[r2SCAN+rVV10] Cs2PoI6 (Fm-3m), (111) surface, 13.5 Å film: surface formation energy = 0.13 J m⁻²
[PBEsol] In4PAsSb2 (P3m1), (11-20) surface, 11.0 Å film: surface formation energy = 0.38 J m⁻²